crystal; symmetry; system; method; remark; result; measured
cubic cesium tin bromide; -; -; PET-OMat-S (machine-learned potential); -; "G_H 8.39 GPa; VRH Young's modulus 21.96 GPa; single-crystal elastic constant C11 43.66 GPa; single-crystal elastic constant C12 6.95 GPa; single-crystal elastic constant C44 4.66 GPa; Hill-averaged Poisson ratio 0.309"; -
orthorhombic GaAl2P3; Imm2, #44; -; GGA-PBEsol; -; "G_H 47.95 GPa; VRH Young's modulus 121.4 GPa"; -
R8 silicon; R-3, #148; -; GGA-PBE; -; "G_H 62.59 GPa; VRH Young's modulus 149.1 GPa; E − E(diamond structure) 159.8 meV/atom; Hill-averaged Poisson ratio 0.191; empirical-model Hv 9.451 GPa; longitudinal acoustic velocity (polycrystalline average) 7.997 km s⁻¹"; "Si (Fd-3m): Young's modulus 160 GPa (298 K), longitudinal speed of sound 8430 m/s, or 8.43 km/s; Si (cubic, Fd-3m): Knoop hardness 1150 kgf/mm² (298 K); Si (diamond cubic, Fd-3m): Poisson's ratio 0.28 (300 K, (100) orientation); Si (diamond, Fd-3m): shear modulus 67 GPa (298 K, in the (111) plane)"
orthorhombic GeSiO4; Cmmm, #65; -; rigid-ion Morse (force field); -; "G_H 150.4 GPa; VRH Young's modulus 385.6 GPa"; -
monoclinic niobium diarsenide; C2/m, #12; initial structure: C2; PET-MAD-S 1.6 (machine-learned potential); -; "G_H 72.76 GPa; VRH Young's modulus 179.2 GPa; relative energy E_rel (reference: C2/m structure) 0.00 meV/atom"; -
orthorhombic ZrW; Cmmm, #65; -; EAM (force field); -; "G_H 53.90 GPa; VRH Young's modulus 146.3 GPa; Hill-averaged Poisson ratio 0.357; longitudinal acoustic velocity (polycrystalline average) 4.440 km s⁻¹; transverse wave speed c_T in a polycrystalline solid 2.092 km s⁻¹; θ_D from elastic constants 264.8 K"; -
monoclinic Al5P2As3; Cm, #8; -; GFN1-xTB (tight binding); -; "G_H 32.34 GPa; VRH Young's modulus 83.78 GPa"; -
ZrMoS4; Cm; -; GFN1-xTB (tight binding); doubtful: it relaxed to a cell whose proportions differ from the given one's by over 8%; "G_H 18.97 GPa; VRH Young's modulus 50.56 GPa; Hill-averaged Poisson ratio 0.333"; -